Calculated properties

a single P adatom on Zn(0001) by PBEsol (remark: the same calculation in r2SCAN+rVV10 missed its lab check on barriers) -> hopping diffusion barrier in the easiest direction 0.251 eV
isolated W adatom on Ta(100) by r2SCAN+rVV10 (remark: this method missed its lab check on barriers) -> hopping diffusion barrier in the easiest direction 1.500 eV, barrier for exchange with a surface atom 2.092 eV
one Au adatom on the Mo(110) surface biaxially compressed by 1.5% by RPBE (remark: not checked against measurements) -> hopping diffusion barrier in the easiest direction 0.168 eV
single Na atom adsorbed on clean orthorhombic NiSi(010) (Pnma axes, b shortest) by rev-vdW-DF2 (remark: the same calculation in r2SCAN+rVV10 missed its lab check on barriers; the thin slab distorts; the surface is metastable, as it has a lower form) -> hopping diffusion barrier in the easiest direction 0.190 eV
isolated Mn_ad on Ni(111) (biaxial tension, ε = 1.5%) by r2SCAN+rVV10 (remark: not checked against measurements) -> hopping diffusion barrier in the easiest direction 0.078 eV
single W adatom on one pseudomorphic layer of Pt grown on Ir(111) by RPBE (remark: not checked against measurements; the added element's arrangement is assumed) -> hopping diffusion barrier in the easiest direction 0.286 eV, barrier for exchange with a surface atom 0.566 eV
single S adatom on bare CoSi2(111), ending in a Si-Co-Si trilayer by r2SCAN+rVV10 (remark: this method missed its lab check on barriers) -> hopping diffusion barrier in the easiest direction 0.242 eV
Au adatom (single, isolated) on monolayer h-BN by PBEsol (remark: the same calculation in r2SCAN+rVV10 missed its lab check on barriers) -> hopping diffusion barrier in the easiest direction 0.054 eV
single Mo adatom on Al(111) with Ta in a quarter of its top layer by r2SCAN+rVV10 (remark: not checked against measurements; the added element's arrangement is assumed) -> hopping diffusion barrier in the easiest direction 0.653 eV, barrier for exchange with a surface atom 1.087 eV
single Cr adatom on a MoTe$_2$ monolayer by r2SCAN+rVV10 (remark: this method missed its lab check on barriers; the program warned about an electronic state) -> hopping diffusion barrier in the easiest direction 0.230 eV
single W adatom on one pseudomorphic layer of Pd grown on Cu(100) by r2SCAN+rVV10 (remark: not checked against measurements; a lower site may have been missed; the adatom is metastable, as it's lower once it enters or rearranges the surface; the adatom is partly embedded, or the surface buckles under it; probably depends on the cell's size; the added element's arrangement is assumed) -> hopping diffusion barrier in the easiest direction 0.428 eV, barrier for exchange with a surface atom 0.464 eV
individual H atom on an uncovered TaC(100) substrate by RPBE (remark: the same calculation in r2SCAN+rVV10 missed its lab check on barriers) -> hopping diffusion barrier in the easiest direction 0.764 eV
Ni single adatom on wurtzite-structure ZnO (10-10), no adsorbates by HSE06//r2SCAN+rVV10 (remark: the same calculation in r2SCAN+rVV10 missed its lab check on barriers; the adatom is metastable, as it's lower once it enters or rearranges the surface) -> hopping diffusion barrier in the easiest direction 0.221 eV, hopping diffusion barrier in the second easiest direction 1.268 eV
isolated Cl adatom on Pd(111) by RPBE (remark: the same calculation in r2SCAN+rVV10 missed its lab check on barriers; the slab's magnetism may be an artefact) -> hopping diffusion barrier in the easiest direction 0.133 eV
isolated Mg adatom on H-passivated Si(111) with one H per top-layer Si atom by r2SCAN+rVV10 (remark: this method missed its lab check on barriers) -> hopping diffusion barrier in the easiest direction 0.009 eV
isolated Ag adatom on V(110) by PBEsol (remark: the same calculation in r2SCAN+rVV10 missed its lab check on barriers) -> hopping diffusion barrier in the easiest direction 0.189 eV